{"compound": "adsorbate-free anatase TiO2(101)", "system": "ordered monolayer of the amine C12H27N (R-NH2 → RNH2*, R = dodecyl), 2.58 molecules per nm², 1 per cell", "method": "r2SCAN+rVV10 on rev-vdW-DF2 geometries", "remark": "not checked against measurements", "energy change per molecule on reaction of the gas with the uncoated surface (negative if energy is released) [eV]": -2.29}
{"compound": "bare α-Al2O3(0001)", "system": "ordered monolayer of the amine C8H19N (R-NH2 → RNH2*, R = octyl), 3.41 molecules per nm², 2 per cell", "method": "optB88-vdW on rev-vdW-DF2 geometries", "remark": "not checked against measurements", "energy change per molecule on reaction of the gas with the uncoated surface (negative if energy is released) [eV]": -2.58}
{"compound": "clean Mo(110)", "system": "ordered monolayer of the thiol C11H22S (R-SH → RS* + ½ H2, R = undec-10-enyl), 4.09 molecules per nm², 2 per cell", "method": "BEEF-vdW on rev-vdW-DF2 geometries", "remark": "not checked against measurements", "energy change per molecule on reaction of the gas with the uncoated surface (negative if energy is released) [eV]": -2.86, "φ (uncoated substrate) [eV]": 4.80}
{"compound": "clean Ru(0001)", "system": "ordered monolayer of the sulfonic acid C8H18O3S (R-SO3H → RSO3* + ½ H2, R = octyl), 3.97 molecules per nm², 1 per cell", "method": "rev-vdW-DF2", "remark": "not checked against measurements", "energy change per molecule on reaction of the gas with the uncoated surface (negative if energy is released) [eV]": -2.35, "reaction energy per unit area relative to the uncoated surface and gas-phase molecules (negative = favorable) [eV/nm²]": -9.3, "φ (uncoated substrate) [eV]": 5.35}
{"compound": "bare (111) surface of Cu2O", "system": "ordered monolayer of the phosphonic acid C11H25O4P (R-PO(OH)2 → RPO3H* + H*, R = 11-hydroxyundecyl, H* on a surface anion), 3.23 molecules per nm², 1 per cell", "method": "optB88-vdW on rev-vdW-DF2 geometries", "remark": "not checked against measurements; a non-stoichiometric surface may be more stable; includes a rearrangement of the surface", "energy change per molecule on reaction of the gas with the uncoated surface (negative if energy is released) [eV]": -3.53}
{"compound": "bare monoclinic ZrO2(-111)", "system": "ordered monolayer of the phosphonic acid C12H27O3P (R-PO(OH)2 → RPO3H* + H*, R = dodecyl, H* on a surface anion), 2.25 molecules per nm², 1 per cell", "method": "r2SCAN+rVV10 on rev-vdW-DF2 geometries", "remark": "not checked against measurements; protons moved, so the layer isn't quite the equation's product", "energy change per molecule on reaction of the gas with the uncoated surface (negative if energy is released) [eV]": -4.57}
{"compound": "α-quartz SiO2(0001) with 9.7 geminal silanols per nm²", "system": "ordered monolayer of the aminosilane C10H17NSi (O-H* + R-SiMe2(NMe2) → O-SiMe2R* + HNMe2, R = phenyl), 3.25 molecules per nm², 2 per cell", "method": "optB88-vdW on rev-vdW-DF2 geometries", "remark": "not checked against measurements; includes a rearrangement of the surface", "energy change per molecule on reaction of the gas with the uncoated surface (negative if energy is released) [eV]": -0.45}
{"compound": "clean W(110)", "system": "ordered monolayer of the thiol C4H10S (R-SH → RS* + ½ H2, R = butyl), 4.72 molecules per nm², 1 per cell", "method": "BEEF-vdW on rev-vdW-DF2 geometries", "remark": "not checked against measurements", "energy change per molecule on reaction of the gas with the uncoated surface (negative if energy is released) [eV]": -2.27, "φ (uncoated substrate) [eV]": 5.07}
{"compound": "bare Cu(111)", "system": "ordered monolayer of the phosphonic acid C18H39O3P (R-PO(OH)2 → RPO3H* + ½ H2, R = octadecyl), 4.55 molecules per nm², 1 per cell", "method": "rev-vdW-DF2", "remark": "not checked against measurements", "energy change per molecule on reaction of the gas with the uncoated surface (negative if energy is released) [eV]": -2.73, "reaction energy per unit area relative to the uncoated surface and gas-phase molecules (negative = favorable) [eV/nm²]": -12.4, "φ (uncoated substrate) [eV]": 5.08}
{"compound": "clean monoclinic WO3(001)", "system": "ordered monolayer of the amine C12H27N (R-NH2 → RNH2*, R = dodecyl), 1.84 molecules per nm², 1 per cell", "method": "rev-vdW-DF2", "remark": "not checked against measurements", "energy change per molecule on reaction of the gas with the uncoated surface (negative if energy is released) [eV]": -2.37, "reaction energy per unit area relative to the uncoated surface and gas-phase molecules (negative = favorable) [eV/nm²]": -4.4}
{"compound": "clean monoclinic HfO2(001)", "system": "ordered monolayer of the thiol C12H26S (R-SH → RS* + H*, R = dodecyl, H* on a surface anion), 3.79 molecules per nm², 1 per cell", "method": "rev-vdW-DF2", "remark": "not checked against measurements", "energy change per molecule on reaction of the gas with the uncoated surface (negative if energy is released) [eV]": -2.48, "reaction energy per unit area relative to the uncoated surface and gas-phase molecules (negative = favorable) [eV/nm²]": -9.4}
{"compound": "clean Co(0001)", "system": "ordered monolayer of the alcohol C8H18O (R-OH → RO* + ½ H2, R = octyl), 4.76 molecules per nm², 1 per cell", "method": "BEEF-vdW on rev-vdW-DF2 geometries", "remark": "not checked against measurements", "energy change per molecule on reaction of the gas with the uncoated surface (negative if energy is released) [eV]": -0.85, "φ (uncoated substrate) [eV]": 5.14}